DFT results

* NbPt4Pd2, (110) film, about 11 Å thick (on the ordered crystal's own axes), with Au for the outermost Pd: r2SCAN-L electronic density of states near the Fermi level (within about 0.2 eV) 0.658 states/eV per atom
* intermetallic Mn2Fe2Co(0 1 0) surface (Fmmm), 3.9 Å film: r²SCAN electronic density of states near the Fermi level (within about 0.2 eV) 0.919 states/eV per atom, spin polarization ratio near the Fermi energy -63.33 %, largest single-site spin moment (m_max) 3.905 μB
* intermetallic Hf2Zn2Ga(1 0 0) surface (Cmmm), 10.5 Å film: r²SCAN electronic density of states near the Fermi level (within about 0.2 eV) 0.701 states/eV per atom
* intermetallic Nb2VAu(1 1 0) surface (P4/mmm), 11.4 Å film: HSE06 (remark: doubtful) electronic density of states near the Fermi level (within about 0.2 eV) 0.627 states/eV per atom
* intermetallic ScRhAu2(1 0 0) surface (I-4m2), 8.1 Å film: SG4 electronic density of states near the Fermi level (within about 0.2 eV) 0.446 states/eV per atom
* titanium tungsten germanide Ti2WGe2 (P4/mbm): r2SCAN+SOC electronic density of states near the Fermi level (within about 0.2 eV) 0.323 states/eV per atom
* HfZrO (P3m1), (11-20) surface, 8.1 Å film: WC electronic density of states near the Fermi level (within about 0.2 eV) 0.588 states/eV per atom
* Sc4CP2(0 1 0) surface (Pbam), 5.2 Å film: r2SCAN+D3(BJ) electronic density of states near the Fermi level (within about 0.2 eV) 1.060 states/eV per atom
* intermetallic TiTaW4(1 0 0) surface (Cmmm), 4.5 Å film: PBEsol electronic density of states near the Fermi level (within about 0.2 eV) 1.473 states/eV per atom
* Fe8Ga (I4/mmm), (110) surface, 6.0 Å film: BEEF-vdW electronic density of states near the Fermi level (within about 0.2 eV) 1.229 states/eV per atom, spin polarization ratio near the Fermi energy -66.46 %, largest single-site spin moment (m_max) 2.702 μB
* intermetallic BaScAu(1 0 0) surface (P4/nmm), 7.2 Å film: PBEsol electronic density of states near the Fermi level (within about 0.2 eV) 1.735 states/eV per atom
* AgIn5, (110) film, about 9 Å thick, with Cd for the outermost In: PBEsol (remark: doubtful) electronic density of states near the Fermi level (within about 0.2 eV) 0.386 states/eV per atom
* HfIrCuAl (F-43m), (110) surface, 11.0 Å film: PBEsol electronic density of states near the Fermi level (within about 0.2 eV) 0.518 states/eV per atom
* intermetallic TiMo3(0 1 0) surface (Cmmm), 4.5 Å film: HSEsol (remark: doubtful) electronic density of states near the Fermi level (within about 0.2 eV) 0.836 states/eV per atom
* Ti5IrGa2 (I4/mmm), (100) surface, 11.3 Å film: r2SCAN+D3(BJ) electronic density of states near the Fermi level (within about 0.2 eV) 0.981 states/eV per atom
* calcium gold copper germanide CaAuCuGe2 (I-4m2), (1 0 0)-oriented surface, 8.5 Å film: PBEsol (remark: doubtful) electronic density of states near the Fermi level (within about 0.2 eV) 0.407 states/eV per atom